DFT results

Li on Hf's site in monoclinic HfO2 [P21/c] (charge -2, spin 1/2, about C1 symmetry, nucleus: Hf with 7 O at 2.03 to 2.22 Å, 2.14 Å from the atom with the most spin) was studied in PBEsol on HSE06 geometries (remark: this charge is never the stable one; the isotropic part lacks core polarization), where its A$_{iso}$(¹⁷⁷Hf) equals -17.5 MHz and its axial hyperfine constant b of hafnium-177 with A∥ = a + 2b equals -0.57 MHz.